Q: What does HSE06 on r2SCAN geometries give for monoclinic β-Ga₂O₃ (C2/m) with 8.33% of the Ga atoms replaced by Mn (3.2×10²¹ cm⁻³) (periodic neutral impurity centers of C1h symmetry, 6 O in the first coordination shell, pristine r2SCAN lattice vectors, non-SOC calculation) (remark: not checked against measurements; another form is close in energy, and other methods may prefer it)?
A: The mean energy of the second-lowest minority-spin Mn d level in the conduction band (above the valence band edge) is 7.32 eV, the bottom of the second-lowest minority-spin Mn d level in the conduction band (above the valence band edge) is 6.89 eV, the top of the second-lowest minority-spin Mn d level in the conduction band (above the valence band edge) is 7.61 eV, the filling of the second-lowest minority-spin Mn d level in the conduction band is 0.0 % and the share on Mn of the second-lowest minority-spin Mn d level in the conduction band is 69 %.